Simulation summary

Calculations on tetragonal Al<sub>4</sub>GaP<sub>2</sub>As<sub>3</sub>(100) surface (space group I-4m2) (5.9 Å thick layer) with DFT-HSE06 yield an electron affinity χ of 4.9 eV.

Calculations on Cl<sub>Se</sub> (next to 1 Nb and 2 Ti) in a sheet of TiNb<sub>2</sub>Se<sub>6</sub> (substitution level 1/18) with r2SCAN-L yield a workfunction of 5.2 eV.

Calculations on trigonal BiHgRbBr<sub>6</sub>(11-20) surface (space group P312) (3.7 Å thick layer) with mBEEF yield an electron affinity χ of 3.8 eV.

With HISS, we obtain for tetragonal PtIrSc<sub>2</sub> (space group P4/mmm) an average band velocity magnitude at E<sub>F</sub> of 9.056 10⁵ m/s.

Calculations on the (100) surface of HfGeO4 (space group P4/nbm) (7.6 Å film) with DFT-PBEsol yield an electron affinity χ of 4.1 eV.

With DFT-PBEsol, we obtain for monoclinic SnPb<sub>4</sub>S<sub>3</sub>Se<sub>2</sub> (space group Cm) (remark: without LO-TO splitting) a highest phonon wavenumber at q = 0 (without LO–TO splitting) of 204 cm^-1.

Calculations on orthorhombic IrF<sub>4</sub>(100) surface (space group Fdd2) (9.4 Å thick layer) with HISS (remark: doubtful: it includes the strain energy of another functional's geometry) yield a specific surface energy of 0.9 J/m2.

Calculations on a (100)-oriented film of SnPd<sub>2</sub>La<sub>2</sub> (~12 Å thick, indexed on the ordered crystal's axes) with DFT-HSE06 yield a workfunction of 2.5 eV.

Calculations on Si<sub>Ge</sub> (5-fold site) in tetragonal ZrNi<sub>2</sub>Ge<sub>2</sub> (space group P4/nmm) (substitution level 1/16) with DFT-HSE06 yield a substitutional energy of -0.6 eV.

With DFT-PBEsol, we obtain for cubic Li<sub>3</sub>La<sub>3</sub>Sb<sub>4</sub> (space group I-43d) a mass per unit volume of 6.353 g/cm3, a mean nearest-neighbour (NN) spacing of 2.826 angstrom, a cell parameter a of 9.888 angstrom and a Sb–neighbour distance averaged over the 3 closest atoms of 2.740 angstrom.

Calculations on tetragonal CdPd(110) surface (space group P4/mmm) (10.6 Å thick layer) with DFT-PBEsol yield a mean density of states in a window of roughly ±0.2 eV centred on E<sub>F</sub> of 0.330 states/eV per atom.

Calculations on monoclinic Mn<sub>2</sub>V<sub>6</sub>Ti(100) surface (space group C2/m) (4.4 Å thick layer) with DFT-r2SCAN (remark: doubtful) yield a mean density of states in a window of roughly ±0.2 eV centred on E<sub>F</sub> of 0.877 states/eV per atom, a spin polarization P close to the Fermi level of 1.11 % and a maximum site-projected spin moment of 3.994 Bohr magnetons.

With r2SCAN+SOC, we obtain for rhombohedral La<sub>3</sub>P<sub>2</sub> (space group R-3m) (remark: doubtful: it includes the strain energy of another functional's geometry) a heat of formation of -1.4 eV per atom.

With r2SCAN+SOC, we obtain for tetragonal ordered Nb<sub>2</sub>W<sub>0.5</sub>Mo<sub>2.5</sub> (space group P4/mmm) (remark: doubtful: it includes the strain energy of another functional's geometry) a heat of formation of -0.1 eV per atom.

Calculations on TaCoNi (space group I4mm) with MVS yield a mean density of states in a window of roughly ±0.2 eV centred on E<sub>F</sub> of 0.996 states/eV per atom, an average band velocity magnitude at E<sub>F</sub> of 1.718 10⁵ m/s, a spin polarization P close to the Fermi level of -52.44 % and a maximum site-projected spin moment of 1.053 Bohr magnetons.

Calculations on Zn<sub>Si</sub> in orthorhombic Ir<sub>2</sub>Si (space group Pnma) (substitution level 1/8) with DFT-r2SCAN yield a substitutional energy of 1.4 eV.

Calculations on tetragonal AlRbF<sub>2</sub>Cl<sub>2</sub> (space group P4/mmm) with DFT-PBEsol yield a second-order elastic constant C<sub>44</sub> of 31.36 GPa, a Hill-averaged Poisson ratio of 0.238, a polycrystalline longitudinal sound velocity of 5.628 km s⁻¹, an isotropic aggregate V<sub>S</sub> of 3.301 km s⁻¹ and a θ<sub>D</sub> from elastic constants of 408.7 K.

Calculations on Fe<sub>Cr</sub> in tetragonal ZnCrZr<sub>2</sub> (space group P4/mmm) (substitution level 1/8) with DFT-r2SCAN (remark: doubtful: the cells may be in different spin or electronic states, so their differences needn't come from the stated change) yield a mean dopant–neighbour distance over the 8 closest atoms of 2.830 angstrom.

Calculations on the (101) surface of Hf4NiSn (space group P4/mcc) (6.3 Å film) with r2SCAN+rVV10 yield a mean density of states in a window of roughly ±0.2 eV centred on E<sub>F</sub> of 0.948 states/eV per atom.

Calculations on Au5Cu4Ga2 (space group C2/m) with DFT-r2SCAN yield a heat of formation of -0.1 eV per atom.

With DFT-r2SCAN, we obtain for Ag<sub>Cu</sub> in hexagonal SnCuBa (space group P-6m2) (substitution level 1/8) a mean density of states in a window of roughly ±0.4 eV centred on E<sub>F</sub> of 0.672 states/eV per atom.

With BEEF-vdW, we obtain for trigonal Al<sub>3</sub>Ta<sub>5</sub>C (space group P-31m) a mean density of states in a window of roughly ±0.4 eV centred on E<sub>F</sub> of 0.413 states/eV per atom.

With DFT-PBEsol, we obtain for hexagonal Bi<sub>5</sub>HfLa<sub>3</sub> (space group P6<sub>3</sub>/mcm) a mean density of states in a window of roughly ±0.4 eV centred on E<sub>F</sub> of 0.340 states/eV per atom.

With DFT-HSE06, we obtain for a neutral Al vacancy in Zr3Rh2AuAl3 (space group P-62m) (27-atom cell, from the pure elements) (remark: doubtful: it includes the strain energy of another functional's geometry) a defect formation enthalpy ΔH<sub>f</sub> of 2.6 eV.